{"compound": "calcium platinum antimonide CaPt5Sb", "space_group": "P-1, triclinic", "system": "tin atom occupying an antimony lattice site (Sn_Sb), 1 out of 6", "method": "HSE06", "remark": "doubtful: the cells may differ in a second way, such as a distortion that only some of them made, so their differences needn't come from the stated change", "density of states within about 0.4 eV of the Fermi level [states/eV per atom]": 0.476}